DFT results

Crystal; Symmetry; Case; Functional; Remark; Work function [eV]
(1 0 0) tetragonal Y4CSn2 surface; I4/mmm, #139; 9.5 Å film; DFT (PBEsol); -; 3.3
(1 0 0) tetragonal CaAuAl surface; P4/nmm, #129; 10.7 Å film; hybrid DFT (HSE06); -; 3.7
(0 1 0) monoclinic ZrTi5C6 surface; C2/m, #12; 9.3 Å film; hybrid DFT (HSE06); -; 3.9
zircon-type praseodymium chromate(V); -; (1 0 0) slab, 7.2 Å film; DFT (r2SCAN); -; 5.0
TaRh2Al; -; film with its surfaces parallel to the (110) planes, about 10 Å thick; DFT (PBEsol); -; 4.7
(0 1 0) monoclinic Hf2Mo3Si4 surface; P2_1/c, #14; 13.4 Å film; DFT (PBEsol); -; 3.9
(1 0 0) monoclinic La8Al2Ge surface; C2/m, #12; 8.8 Å film; DFT (LDA); -; 2.9
(10-10) hexagonal PdNiGe surface; P-62m, #189; 21.5 Å film; r2SCAN+rVV10; -; 4.7
Hf2Pd2Au; -; (001) film, about 10 Å thick (on the ordered crystal's own axes), with Ag for the outermost Au; HISS; -; 4.2
Au4In2Sb; R-3m; (11-20) surface, 5.4 Å film; DFT (PBEsol); -; 4.5
(0 0 1) orthorhombic NiTi surface; Pnma, #62; 10.1 Å film; DFT (LDA); -; 3.8
monoclinic NbW2S4Te2; Cm, #8; atomically thin sheet, 2 layers; BEEF-vdW; -; 5.6
Sc3AgAl3Ge2; P-62m; (10-10) surface, 17.5 Å film; DFT (LDA); -; 3.4
(11-20) hexagonal AlTiSiN surface; P6_3mc, #186; 7.1 Å film; DFT (r2SCAN); doubtful: a label or description may not fit the structure that was computed; 3.5
(1 0 0) tetragonal BaPtIn3 surface; P4/nmm, #129; 4.8 Å film; vdW-DF3-opt1; -; 3.3
ScAuAg; -; (110) film, about 7 Å thick, with Pd for the outermost Ag; optB88-vdW; -; 4.2
(0001) rhombohedral PtNi2Cu3 surface; R-3m, #166; 6.3 Å film; r2SCAN+rVV10; -; 5.1
(1 0 0) tetragonal YbRu2Ge2 surface; I4/mmm, #139; 8.4 Å film; hybrid DFT (HSE06); -; 4.3
(0 0 1) orthorhombic FeZn2 surface; Cmcm, #63; 12.6 Å film; DFT (r2SCAN); -; 4.7
(11-20) rhombohedral Sc2Pd3Sn2 surface; R3m, #160; 11.3 Å film; SOGGA; -; 3.9
(1 1 0) tetragonal AgCu2Zn3 surface; P4/mmm, #123; 4.0 Å film; N12; -; 3.9
(0 0 1) orthorhombic AgSn2Bi surface; Cmcm, #63; 4.3 Å film; DFT (PBEsol); -; 4.5
(11-20) rhombohedral SrRh2Zn surface; R-3m, #166; 10.9 Å film; hybrid DFT (HSE06); -; 3.6
(0 1 0) monoclinic Cr3Pd7 surface; C2/m, #12; 7.7 Å film; DFT (r2SCAN); not the ground state; 4.6